Computed values

## NiTlCl3 [P6_3/mmc, No. 194]
r2SCAN+U results
formation energy: -1.11 eV per atom

## YAcS3 [Cmcm]
DFT (r2SCAN) results
density: 5.32 g/cm³
energy above competing phases: -6 meV/atom
cohesive energy: 5.80 eV/atom

## LiSbO3 [R3c]
hybrid DFT (HSE06) results
calculated band gap: 3.78 eV

## Mg4Li2GeAs2 [Imm2, No. 44]
hybrid DFT (HSE06) results
calculated band gap: 1.15 eV